First-principles data

Q: What does GGA-PBEsol give for Ta2NbVO10 (space group Pm)?
A: The average nearest-neighbor distance around Nb (CN = 5) is 1.920 angstrom and the average nearest-neighbor distance around V (CN = 5) is 1.806 angstrom.

Q: What does GGA-PBEsol give for Al2NAs (space group P3m1)?
A: The lattice parameter a is 3.522 angstrom, the c lattice constant is 5.950 angstrom, the density is 3.713 g/cc, the mean nearest-neighbour (NN) spacing is 2.054 angstrom and the average nearest-neighbor distance around As (CN = 4) is 2.367 angstrom.

Task: estimate the PET-OMat-S (machine-learned potential) result for Ag3Cu2AuIn2 (space group Pmm2).
Answer: aggregate shear-wave velocity V_S 1.243 km/s and Debye temperature from elastic wave velocities 159.7 K

Task: estimate the r²SCAN result for a (0001)-oriented surface of SnO2 (space group P3_221) (film thickness 10.6 Å).
Answer: ionisation energy 7.84 eV
In the lab, SnO2 (P42/mnm) shows an ionisation energy of 7.9 eV.